First-principles data

Crystal  Symmetry  System  Functional  Computed widest gap near the Fermi level [eV]  Computed gap between filled and empty levels [eV]
ordered Ge0.5Si2.5N4  I-4, tetragonal  -  HSE06  5.032  5.032
ordered Sn0.25Ge0.75O2  P2, monoclinic  neutral vacancy on the O sublattice (VO) (site 3 of 4), calculated in a cell of 24 atoms  HSE06@PBE  2.381  2.381
BiTeF  P63mc, hexagonal  As atom occupying a Te lattice site (AsTe), 1 out of 8  rVV10  0.634  0.000
In3AlGa2P6  P31m, trigonal  -  PBE0  2.659  2.659